[DFT (LDA)] rhombohedral In2Y2S (space group R-3m), (0001) biaxial strain, ε∥ = +2%, ε⊥ = 0: near-Fermi-level density of states (DOS, window half-width ≈ 0.2 eV) = 0.659 states/eV per atom
[DFT-PBEsol] orthorhombic Cu2Pd3Ge (space group Cmmm): formation energy from the elements = -0.31 eV atom⁻¹
[DFT (r2SCAN)] monoclinic MgSr5O6 (space group C2/m), under biaxial strain of +2% in the (100) plane: energy difference ΔE with respect to the unstrained lattice = 7.530 meV per atom, direction-averaged in-plane stress σip (positive for tension) = 3.693 GPa
[MACE-MPA-0 (machine-learned potential)] tetragonal ordered Mg0.5Hg0.5SnP2 (space group I-4) (remark: without LO-TO splitting): ω_max(Γ) = 346 1/cm